Relaxed structures from a DFT study of these cases:
- cleavage on the (10-11) plane of TaN (P-62m); ε-phase structure
- the (10-11) surface of TaN (P-62m); ε-phase structure, cut between atomic planes 0.53 Å apart, with N outermost on both sides

They can include metastable forms, forms that only their symmetry keeps from distorting, and reference structures, such as a clean host or a free molecule. Many lattices were held, and may come from another functional. Learned potentials proposed many of the starting structures, and made any amorphous part.

A slab (21 N and 21 Ta atoms), relaxed in r2SCAN with the first 11 atoms held:
42
Lattice="5.201 0 0 2.6005 5.362 0 0 0 31.1" pbc="T T F"
N 3.621 2.112 13.581
N 6.221 2.926 14.107
Ta 5.201 1.099 14.659
N 3.16 4.41 15.066
Ta 5.201 4.41 15.066
Ta 2.6 2.36 15.473
N 3.621 0.533 16.025
N 1.02 1.347 16.551
Ta 2.6 4.882 17.103
N 3.16 2.832 17.51
Ta 5.201 2.832 17.51
N 1.295 2.099 6.717
N 3.735 2.398 6.973
Ta 2.601 0.796 7.398
Ta 2.472 3.646 7.76
Ta 5.214 1.881 8.146
N 3.627 5.274 8.574
N 3.63 0.687 9.219
Ta 5.198 4.253 9.753
Ta 2.592 2.214 10.18
N 5.746 2.184 10.237
Ta 5.193 0.149 10.554
N 3.613 3.692 11.142
N 6.22 4.507 11.669
Ta 5.201 2.677 12.21
N 0.563 0.624 12.622
Ta 2.603 0.619 12.63
Ta 2.599 3.945 13.023
Ta 2.599 0.779 17.913
N 6.223 4.315 18.465
N 3.614 5.13 18.992
Ta 2.6 3.309 19.558
N 3.148 1.261 19.929
Ta 5.182 1.236 19.956
Ta 5.183 4.575 20.363
N 6.221 2.744 20.848
N 3.651 3.562 21.432
Ta 2.659 1.674 22.03
Ta 2.451 5 22.418
N 5.662 5.079 22.409
Ta 5.38 2.866 22.67
N 2.022 3.171 23.38

A slab (21 N and 21 Ta atoms), relaxed in r2SCAN with the first 11 atoms held:
42
Lattice="5.201 0 0 2.6005 5.362 0 0 0 30.6" pbc="T T F"
N 6.221 2.926 13.581
Ta 5.201 1.099 14.133
N 3.16 4.41 14.54
Ta 5.201 4.41 14.54
Ta 2.6 2.36 14.948
N 3.621 0.533 15.499
N 1.02 1.347 16.025
Ta 2.6 4.882 16.577
N 3.16 2.832 16.984
Ta 5.201 2.832 16.984
Ta 2.6 0.782 17.391
N 3.643 2.375 6.423
Ta 2.665 0.725 6.907
Ta 2.536 3.729 7.29
Ta 5.262 1.849 7.623
N 3.65 5.274 8.09
N 3.625 0.713 8.688
Ta 5.204 4.243 9.223
Ta 2.585 2.223 9.657
N 5.746 2.177 9.694
Ta 5.195 0.153 10.037
N 3.619 3.7 10.615
N 6.22 4.507 11.139
Ta 5.201 2.676 11.686
N 0.562 0.622 12.093
Ta 2.602 0.618 12.104
Ta 2.6 3.939 12.501
N 3.621 2.107 13.057
N 6.228 4.32 17.929
N 3.622 5.135 18.464
Ta 2.609 3.299 19.011
Ta 5.199 1.256 19.439
N 3.158 1.25 19.454
Ta 5.234 4.566 19.825
N 6.239 2.728 20.41
N 3.644 3.614 20.753
Ta 2.53 1.688 21.546
Ta 2.625 5.024 21.934
N 5.785 4.989 21.922
Ta 5.008 2.975 22.255
N 0.837 1.277 22.731
N 3.224 3.154 23.033

A slab (21 N and 21 Ta atoms), relaxed in r2SCAN with the first 10 atoms held:
42
Lattice="5.201 0 0 2.6005 5.362 0 0 0 29.1" pbc="T T F"
Ta 2.6 3.938 12.504
N 3.621 2.112 13.055
N 6.221 2.926 13.581
Ta 5.201 1.099 14.133
N 3.16 4.41 14.54
Ta 5.201 4.41 14.54
Ta 2.6 2.36 14.948
N 3.621 0.533 15.499
N 1.02 1.347 16.025
Ta 2.6 4.882 16.577
N 0.529 0.228 6.368
N 3.315 2.219 6.36
Ta 2.379 0.552 6.957
Ta 2.547 3.83 7.201
N 5.71 3.865 7.193
Ta 5.042 1.875 7.594
N 3.666 0.709 8.689
Ta 5.224 4.271 9.28
Ta 2.576 2.203 9.638
N 5.726 2.207 9.638
Ta 5.231 0.158 10.048
N 3.622 3.685 10.635
N 6.238 4.514 11.154
Ta 5.198 2.679 11.685
N 0.561 0.63 12.098
Ta 2.6 0.627 12.095
N 3.162 2.833 16.982
Ta 5.201 2.836 16.976
Ta 2.604 0.781 17.4
N 6.225 4.312 17.937
N 3.621 5.129 18.463
Ta 2.605 3.299 19.034
N 3.157 1.259 19.43
Ta 5.192 1.253 19.42
Ta 5.208 4.567 19.842
N 6.225 2.728 20.368
N 3.61 3.591 20.903
Ta 2.637 1.655 21.513
Ta 2.607 5.133 21.835
N 5.801 4.992 21.887
Ta 5.245 2.891 22.166
N 0.991 1.255 22.72

A slab (21 N and 21 Ta atoms), relaxed in r2SCAN with the first 11 atoms held:
42
Lattice="5.201 0 0 2.6005 5.362 0 0 0 30.6" pbc="T T F"
N 6.221 2.926 13.581
Ta 5.201 1.099 14.133
N 3.16 4.41 14.54
Ta 5.201 4.41 14.54
Ta 2.6 2.36 14.948
N 3.621 0.533 15.499
N 1.02 1.347 16.025
Ta 2.6 4.882 16.577
N 3.16 2.832 16.984
Ta 5.201 2.832 16.984
Ta 2.6 0.782 17.391
N 3.506 2.536 6.366
N 0.715 0.532 6.555
Ta 2.608 0.848 7.037
Ta 2.662 4.116 7.307
N 5.808 4.204 7.262
Ta 5.188 2.204 7.504
Ta 5.208 4.359 9.338
Ta 2.574 2.175 9.586
N 5.725 2.207 9.597
Ta 5.223 0.165 10.051
N 3.61 3.684 10.643
N 6.243 4.489 11.186
Ta 5.199 2.673 11.677
N 0.563 0.631 12.113
Ta 2.598 0.626 12.078
Ta 2.602 3.932 12.504
N 3.62 2.106 13.05
N 6.228 4.32 17.93
N 3.621 5.136 18.465
Ta 2.607 3.299 19.011
Ta 5.198 1.257 19.439
N 3.157 1.251 19.457
Ta 5.232 4.568 19.824
N 6.236 2.729 20.412
N 3.644 3.618 20.754
Ta 2.528 1.689 21.548
Ta 2.623 5.026 21.937
N 5.782 4.992 21.923
Ta 5.004 2.979 22.257
N 0.834 1.283 22.732
N 3.215 3.162 23.03

A slab (21 N and 21 Ta atoms), relaxed in r2SCAN with the first 10 atoms held:
42
Lattice="5.201 0 0 2.6005 5.362 0 0 0 29.1" pbc="T T F"
Ta 2.6 3.938 12.504
N 3.621 2.112 13.055
N 6.221 2.926 13.581
Ta 5.201 1.099 14.133
N 3.16 4.41 14.54
Ta 5.201 4.41 14.54
Ta 2.6 2.36 14.948
N 3.621 0.533 15.499
N 1.02 1.347 16.025
Ta 2.6 4.883 16.577
N 3.592 2.202 6.361
Ta 2.645 0.566 6.915
Ta 2.607 3.687 7.245
N 5.801 3.828 7.193
Ta 5.236 1.802 7.569
N 3.609 5.229 8.177
N 3.624 0.73 8.714
Ta 5.207 4.253 9.239
Ta 2.591 2.206 9.661
N 5.757 2.2 9.651
Ta 5.206 0.16 10.047
N 3.62 3.692 10.617
N 6.225 4.509 11.143
Ta 5.204 2.678 11.682
N 0.563 0.626 12.098
Ta 2.601 0.622 12.105
N 3.163 2.833 16.982
Ta 5.201 2.837 16.976
Ta 2.604 0.781 17.398
N 6.225 4.312 17.937
N 3.62 5.129 18.464
Ta 2.606 3.299 19.034
N 3.157 1.259 19.429
Ta 5.192 1.253 19.42
Ta 5.207 4.568 19.842
N 6.225 2.729 20.366
N 3.609 3.592 20.903
Ta 2.636 1.657 21.512
Ta 2.607 5.134 21.836
N 5.801 4.993 21.887
Ta 5.245 2.893 22.165
N 0.991 1.257 22.72
